First-principles data

| compound | space group | system | functional | shortest N-Cu interatomic distance [Å] |
|---|---|---|---|---|
| Cu | Fm-3m, cubic | interstitial N paired with Cl substituting for Cu, 108-site supercell, 2.69 Å apart, sharing no host neighbours, N beside 5 Cu | r²SCAN | 1.85 |